Compound  Symmetry  Case  Method  Remark  Result
RbCl$_{3}$  R$\bar{3}$m  -  r²SCAN  -  a-axis length 5.389 angstrom; c lattice constant 20.98 angstrom
Mg$_{2}$Pb$_{5}$S$_{5}$Se$_{2}$  Cm  point defect P$_{S}$ (site 5 of 5), substituted fraction x = 1/15  r²SCAN  -  a-axis length 7.077 angstrom; cell parameter along the b axis 4.086 angstrom; c lattice constant 24.11 angstrom; average of the 6 shortest interatomic distances from the doping site 2.811 angstrom; lattice volume change on a per-atom basis -0.222 %
HgGa$_{2}$Po$_{4}$  I$\bar{4}$2m  point defect Al$_{Ga}$, substituted fraction x = 1/10  r²SCAN  -  a-axis length 6.181 angstrom; c lattice constant 12.93 angstrom; average of the 4 shortest interatomic distances from the doping site 2.760 angstrom; lattice volume change on a per-atom basis 0.113 %
GaAl$_{6}$P$_{7}$  R3  point defect In$_{Al}$ (site 2 of 2), substituted fraction x = 1/12  r²SCAN  -  a-axis length 10.29 angstrom; c lattice constant 9.524 angstrom; average of the 4 shortest interatomic distances from the doping site 2.522 angstrom; lattice volume change on a per-atom basis 1.589 %
Zn$_{7}$S$_{4}$Se$_{3}$  R3m  point defect As$_{Se}$ (site 1 of 3), substituted fraction x = 1/9  r²SCAN  -  a-axis length 3.879 angstrom; c lattice constant 67.28 angstrom; average of the 4 shortest interatomic distances from the doping site 2.387 angstrom; lattice volume change on a per-atom basis -0.118 %
InSiTe$_{3}$  P$\bar{3}$1m  -  r²SCAN+D3(BJ)  -  a-axis length 7.075 angstrom; c lattice constant 7.210 angstrom
Ga$_{2}$Al$_{3}$  R$\bar{3}$m  point defect Pb$_{Al}$ (next to 6 Al and 6 Ga), substituted fraction x = 1/21  r²SCAN  -  a-axis length 2.925 angstrom; c lattice constant 34.41 angstrom; average of the 12 shortest interatomic distances from the doping site 3.034 angstrom; lattice volume change on a per-atom basis 3.790 %
AgCu$_{7}$  Cmmm  point defect Li$_{Ag}$, substituted fraction x = 1/4  r²SCAN  -  a-axis length 5.170 angstrom; cell parameter along the b axis 10.34 angstrom; c lattice constant 3.604 angstrom; average of the 12 shortest interatomic distances from the doping site 2.567 angstrom; lattice volume change on a per-atom basis -1.317 %
RhPd$_{3}$Te$_{6}$  R3  -  GGA-PBEsol  -  a-axis length 7.084 angstrom; c lattice constant 16.06 angstrom
B11 TiAg  P4/nmm  point defect Co$_{Ag}$, substituted fraction x = 1/16  r²SCAN  -  a-axis length 2.884 angstrom; c lattice constant 8.187 angstrom; average of the 12 shortest interatomic distances from the doping site 2.908 angstrom; lattice volume change on a per-atom basis -0.649 %
TiSn$_{4}$S$_{2}$Se$_{8}$  P3m1  point defect As$_{S}$ (site 2 of 2), substituted fraction x = 1/6  r²SCAN+D3(BJ)  -  a-axis length 3.760 angstrom; c lattice constant 30.16 angstrom; average of the 3 shortest interatomic distances from the doping site 2.680 angstrom; lattice volume change on a per-atom basis -0.764 %
Y$_{2}$CoPdC  P4/mmm  point defect Cd$_{Pd}$, substituted fraction x = 1/6  r²SCAN  -  a-axis length 4.981 angstrom; c lattice constant 3.583 angstrom; average of the 8 shortest interatomic distances from the doping site 3.139 angstrom; lattice volume change on a per-atom basis 0.993 %
La8Sn5P  I-4  Pb substituting for Sn (site 1 of 2), 1 in 10  r²SCAN  -  a-axis length 9.694 angstrom; c lattice constant 9.779 angstrom; average of the 8 shortest interatomic distances from the doping site 3.417 angstrom; lattice volume change on a per-atom basis 0.209 %
InFeF3  Pm-3m  Rh substituting for Fe, 1 in 7  GGA-PBEsol  doubtful  a-axis length 4.158 angstrom; average of the 6 shortest interatomic distances from the doping site 2.303 angstrom; lattice volume change on a per-atom basis 1.826 %
Sc$_{3}$Co$_{2}$Al$_{4}$  P$\bar{6}$  point defect Zn$_{Al}$ (8-fold site), substituted fraction x = 1/12  r²SCAN  -  a-axis length 7.245 angstrom; c lattice constant 3.241 angstrom; average of the 2 shortest interatomic distances from the doping site 2.528 angstrom; lattice volume change on a per-atom basis -0.207 %
Zn4S3Se  Cm  -  GGA-PBEsol  -  a-axis length 6.640 angstrom; cell parameter along the b axis 3.836 angstrom; c lattice constant 12.73 angstrom; mass density 4.543 g cm⁻³; nearest-neighbor distance averaged over all atoms 2.330 angstrom; mean bond length at the Se site for 4-fold coordination 2.405 angstrom